Simulation summary

Compound	Space group	Case	Method	Remark	Result
CH$_3$CH$_2$C* → CH$_3$CHC* + H* on Ni(111)	-	-	r²SCAN+rVV10//rev-vdW-DF2	the same calculation in rev-vdW-DF2 missed its lab check	activation barrier from the adsorbed reactant 0.74 eV
TiN(001)–amorphous HfO$_2$–TiN(001) junction with O added at an areal density of 5.2 nm⁻²	-	Ti atom (bonded to 5 N at 2.00 to 2.13 Å and 1 F at 2.17 Å; bonded to the added F; 4.1 Å into the electrode from the electrode's outer plane) at interstitial F (2.3 Å into the electrode from the electrode's outer plane) in a stack	r²SCAN ΔSCF	atoms' shifts narrowly missed their lab check; one small model of the interface; the stack has a lower, rebuilt form; includes a wider rearrangement of the stack; atoms move off their sites; a lower structure may be missing	core-level Ti 2p binding-energy shift (relative to the same atom without the defect) -0.09 eV
interstitial Ga in phosphosilicate glass, one P to every eight Si	-	Fermi energy at midgap	DD-PBE0 on r²SCAN geometries	not checked against measurements; the glass is a bond-switching model	most stable charge state 1 e
non-crystalline In-Zn oxide of metal composition In:Zn = 1:1	-	O vacancy holding two H (charge +2)	r2SCAN	not checked against measurements; a learned potential made the glass; without the cell's charged background, about 0.2 eV higher per unit of positive charge; with the core hole its sign may differ; some sites aren't minima in HSE06	initial-state O 1s binding-energy shift (averaged over the O other than a hydroxyl's within 4 Å of the defect, relative to the same atoms without it, mean over 4 sites) 0.15 eV; initial-state O 1s binding-energy shift (averaged over the O other than a hydroxyl's within 4 Å of the defect, relative to the same atoms without it, lowest of 4 sites) 0.12 eV; initial-state O 1s binding-energy shift (averaged over the O other than a hydroxyl's within 4 Å of the defect, relative to the same atoms without it, highest of 4 sites) 0.17 eV
the reaction Ru(C6H6)* + O* → Ru* + cyclo[CH(O)CHCHCHCHCH]* on Ru(10-15)	-	-	r²SCAN+rVV10//rev-vdW-DF2	the same calculation in rev-vdW-DF2 missed its lab check; the saddle is only one stage's, and another may be higher; DFT didn't follow the whole path	activation barrier from the separately adsorbed reactants 2.41 eV
wurtzite GaN	P63mc	B on Ga's site next to F on N's site, charge 0, atom: N with 1 B at 1.61 Å and 3 Ga at 1.95 to 2.01 Å, 1.6 Å from the defect	HSE06 ΔSCF on r²SCAN geometries	such values missed their lab check	core-level N 1s binding-energy shift (relative to the perfect crystal) 0.23 eV
diamond cubic Si	-	substitutional Pt impurity, charge state +1, 1 unpaired electron, free-carrier scattering neglected, defect concentration 1 × 10²⁰ cm⁻³	r²SCAN + T-matrix and Boltzmann transport	this method missed its lab check on dopants that give free carriers; leaves out scattering by the defect's spin or reorientation; rough, as its electronic state depends on the k-points	lattice thermal conductivity at 200 K 54.3 W/(m K); lattice thermal conductivity at 400 K 36.5 W/(m K); lattice thermal conductivity at 600 K 28.1 W/(m K)
zinc-blende SiC	-	Mo-on-Si substitution	r²SCAN with HSE06 band edges	-	zero phonon line (electron capture at charge +2) 1.34 eV; relaxation energy (electron capture at charge +2) 0.33 eV; mean phonon energy (electron capture at charge +2) 96 meV; lower bound on the Huang Rhys factor (electron capture at charge +2) 3.4; classical barrier to nonradiative capture (electron capture at charge +2) 0.79 eV; emission width at 300 K (electron capture at charge +2) 0.43 eV